Relaxed structures from a DFT study of these cases:
- the etch step (*O)(*Si)(*SiCl)SiCl + Cl2(g) → (*O)(*SiCl)SiCl2 + *SiCl (Cl2 breaking the Si-Si back bond; O inserted in one of its back bonds) on Si(100)-(2×1), with one Cl on each dimer atom
- the etch step Cl2(g) → Cl (on the site's neighbour Si) + Cl (on the site's own Si), with the surface's Si-Si parted (the first reaction of Cl2 near the Si-Si back bond of (*O)(*Si)(*SiCl)SiCl; O inserted in one of its back bonds) on Si(100)-(2×1), with one Cl on each dimer atom

They can include metastable forms, forms that only their symmetry keeps from distorting, and reference structures, such as a clean host or a free molecule. Many lattices were held, and may come from another functional. Learned potentials proposed many of the starting structures, and made any amorphous part.

A slab (10 Cl, 16 H, 1 O and 56 Si atoms), relaxed in r2SCAN+rVV10 with the first 32 atoms held:
83
Lattice="10.8715 0 0 0 10.8715 0 0 0 27.5" pbc="T T F"
H 0.805 0.805 6.004
H 6.24 0.804 6
H 1.913 1.913 6.004
H 7.35 1.914 6
H 3.523 3.523 6.004
H 8.958 3.522 6
H 4.63 4.63 6.004
H 10.068 4.632 6
H 0.804 6.24 6
H 6.241 6.241 6.004
H 1.914 7.35 6
H 7.348 7.348 6.004
H 3.522 8.958 6
H 8.959 8.959 6.004
H 4.632 10.068 6
H 10.066 10.066 6.004
Si 0 0 6.927
Si 5.436 0 6.927
Si 2.718 2.718 6.927
Si 8.154 2.718 6.927
Si 0 5.436 6.927
Si 5.436 5.436 6.927
Si 2.718 8.154 6.927
Si 8.154 8.154 6.927
Si 4.077 1.359 8.286
Si 9.513 1.359 8.286
Si 1.359 4.077 8.286
Si 6.795 4.077 8.286
Si 4.077 6.795 8.286
Si 9.513 6.795 8.286
Si 1.359 9.513 8.286
Si 6.795 9.513 8.286
Si 8.131 0.023 9.641
Si 5.45 2.705 9.644
Si 10.855 2.734 9.634
Si 8.163 5.418 9.629
Si 2.701 5.455 9.642
Si 0.035 8.123 9.638
Si 5.412 8.178 9.644
Si 2.739 10.851 9.652
Si 1.369 1.377 10.935
Si 4.085 4.096 10.937
Si 6.795 6.798 10.919
Si 9.527 9.511 10.9
Si 9.488 4.059 11.034
Si 6.779 1.358 11.069
Si 1.366 6.78 11.081
Si 4.074 9.503 11.089
Si 8.164 8.164 12.219
Si 0.015 10.859 12.227
Si 2.717 2.76 12.268
Si 5.454 5.446 12.265
Si 10.823 5.417 12.417
Si 5.42 0.015 12.48
Si 8.151 2.705 12.453
Si 2.735 8.123 12.498
Si 9.527 1.224 13.687
Si 3.999 1.455 13.741
Si 1.242 3.927 13.694
Si 6.764 4.142 13.72
Si 9.449 6.855 13.689
Si 6.883 9.468 13.69
Si 1.309 9.567 13.71
Si 4.224 6.764 13.775
Si 2.193 0.5 14.931
Si 0.404 2.12 14.909
O 1.987 4.771 14.9
Si 7.675 5.95 14.933
Si 6.018 7.707 14.927
Si 10.391 8.627 14.905
Si 8.669 10.319 14.929
Si 5.027 3.185 14.98
Si 3.548 5.07 15.265
Cl 5.672 2.499 16.811
Cl 10.844 2.73 16.823
Cl 0.056 8.095 16.817
Cl 5.575 8.336 16.834
Cl 2.691 0.053 16.883
Cl 8.163 5.46 16.869
Cl 8.265 10.823 16.879
Cl 3.602 5.547 17.242
Cl 2.742 8.588 19.158
Cl 3.049 7.165 20.517

A slab (10 Cl, 16 H, 1 O and 56 Si atoms), relaxed in r2SCAN+rVV10 with the first 32 atoms held:
83
Lattice="10.8715 0 0 0 10.8715 0 0 0 25" pbc="T T F"
H 0.805 0.805 6.004
H 6.24 0.804 6
H 1.913 1.913 6.004
H 7.35 1.914 6
H 3.523 3.523 6.004
H 8.958 3.522 6
H 4.63 4.63 6.004
H 10.068 4.632 6
H 0.804 6.24 6
H 6.241 6.241 6.004
H 1.914 7.35 6
H 7.348 7.348 6.004
H 3.522 8.958 6
H 8.959 8.959 6.004
H 4.632 10.068 6
H 10.066 10.066 6.004
Si 0 0 6.927
Si 5.436 0 6.927
Si 2.718 2.718 6.927
Si 8.154 2.718 6.927
Si 0 5.436 6.927
Si 5.436 5.436 6.927
Si 2.718 8.154 6.927
Si 8.154 8.154 6.927
Si 4.077 1.359 8.286
Si 9.513 1.359 8.286
Si 1.359 4.077 8.286
Si 6.795 4.077 8.286
Si 4.077 6.795 8.286
Si 9.513 6.795 8.286
Si 1.359 9.513 8.286
Si 6.795 9.513 8.286
Si 2.724 0.018 9.609
Si 8.125 0.023 9.636
Si 10.851 2.745 9.642
Si 2.7 5.446 9.643
Si 0.036 8.109 9.636
Si 5.435 8.149 9.622
Si 5.451 2.709 9.652
Si 8.163 5.415 9.693
Si 1.344 1.364 10.931
Si 9.499 9.48 10.877
Si 4.126 9.574 10.941
Si 4.051 4.065 10.956
Si 6.717 6.758 11.005
Si 6.802 1.381 11.072
Si 9.566 4.081 11.116
Si 1.385 6.779 11.083
Si 8.175 8.112 12.219
Si 10.821 10.862 12.192
Si 2.733 2.677 12.287
Si 2.757 8.286 12.288
Si 5.281 5.427 12.398
Si 5.467 10.832 12.423
Si 8.15 2.745 12.476
Si 0.106 5.39 12.566
Si 1.279 9.562 13.599
Si 9.524 1.238 13.69
Si 4.008 1.295 13.701
Si 9.452 6.797 13.695
Si 4.134 7.086 13.739
Si 6.948 9.467 13.681
Si 6.701 4.139 13.758
Si 1.457 3.845 13.877
Si 10.419 8.578 14.842
Si 2.174 0.388 14.929
Si 6.039 7.757 14.942
Si 8.748 10.288 14.937
Si 0.4 2.071 14.951
Si 5.269 2.765 15.006
Si 7.647 5.946 14.962
O 2.489 4.326 15.096
Cl 2.628 7.066 15.195
Si 3.637 3.905 16.173
Cl 6.374 1.741 16.403
Cl 10.529 2.663 16.778
Cl 0.001 8.031 16.776
Cl 5.633 8.491 16.817
Cl 2.674 10.469 16.758
Cl 8.153 5.484 16.898
Cl 8.574 10.518 16.975
Cl 4.521 5.451 17.163
Cl 2.866 2.776 17.673
